Calculations on Pd2Pt3 (#139) with r2SCAN meta-GGA yield a modulus of rigidity (G) of 62 GPa and a Young modulus of 170 GPa.
Calculations on RuRh2 (I4/mmm) with a learned potential, on slabs that it relaxed and DFT didn't yield an area-weighted surface energy of the Wulff shape (MLIP-relaxed slabs, no DFT relaxation) of 3.11 J/m^2, a percentage area of the dominant form in the equilibrium habit, from slabs optimised with a machine-learned interatomic potential and not DFT of 47.4 %, an equilibrium crystal shape (ECS) flatness (slabs relaxed by ML potential, not DFT) of 1.08, an elongation of the equilibrium crystal shape from slabs relaxed with a machine-learned potential rather than DFT of 1 and a sphericity Ψ of the Wulff construction from slabs optimized with a machine-learned interatomic potential and not with DFT of 0.95.
Calculations on double perovskite Sr2AlSbO6 with r2SCAN+rVV10 yield an electron density-of-states effective mass of 0.33 m_0, a DOS effective mass m_d* for holes of 4.80 m_0, a smallest splitting between the lowest and next conduction bands near the conduction band minimum of 2.81 eV, a minimum directional electron effective mass of 0.34 m_0, a maximum directional electron effective mass of 0.34 m_0 and an absolute CBM offset between spin channels of 0.00 eV.
Calculations on NdGaTe2 (#63) with r2SCAN+rVV10 yield a mean atomic volume of 31.6 A^3/atom.